Compound & Functional & Remark & E(step foot) − E(terrace) [eV] \\
\hline
a single Mg adatom at an A step (with a square microfacet) of Cu(111) & RPBE & - & -0.432 \\
a single Hf adatom at a B step (with a triangular microfacet) of Al(111) & GGA-PBEsol & the adatom is metastable, as it's lower once it enters or rearranges the surface & -1.213 \\
Ru monomer at an A step (square microfacet) on Ru(0001), with Ni at every third edge site & GGA-PBEsol & functionals disagree on its spin; the added element's arrangement is assumed & -1.084 \\
single Al atom adsorbed at the B step edge (triangular microfacet) of Rh(111) & RPBE & - & -0.791 \\
Pd/Pd(111), single adatom at a B-type step & r2SCAN+rVV10 & the slab's magnetism may be an artefact & -0.775 \\
lone Bi adatom at a square-microfaceted A step on Ir(111) & r2SCAN+rVV10 & - & -1.041 \\
single W atom adsorbed at the B step edge (triangular microfacet) of Os(0001) & r2SCAN+rVV10 & - & -0.821 \\
single Mn atom adsorbed at the B step edge (triangular microfacet) of Pt(111) & GGA-PBEsol & - & -0.772 \\
single Mo atom adsorbed at the B step edge (triangular microfacet) of Ti(0001) & GGA-PBEsol & the adatom is metastable, as it's lower once it enters or rearranges the surface; the program warned about an electronic state & -1.147 \\
lone Pd adatom at a square-microfaceted A step on Ag(111) & GGA-PBEsol & - & -0.866 \\
lone Mn adatom at a square-microfaceted A step on Mg(0001) & r2SCAN+rVV10 & the adatom is metastable, as it's lower once it enters or rearranges the surface & -0.857 \\
lone In adatom at a square-microfaceted A step on Re(0001) & GGA-PBEsol & - & -0.799 \\